Computed values

- N vacancy with added Cl near the interface of Si3N4 on the polar faces of Al0.25Ga0.75N, 1.2 Å inside a-Si3N4, from interface 1, the metal face (0001) of Al0.25Ga0.75N against Si3N4: TASK (remark: one site in one model; shallow levels aren't counted; includes a wider rearrangement of the stack) thermodynamically stable charge state for EF at the Al0.25Ga0.75N valence band maximum 2 e, stable charge state for the Fermi level at the Al0.25Ga0.75N conduction band minimum 0.00 e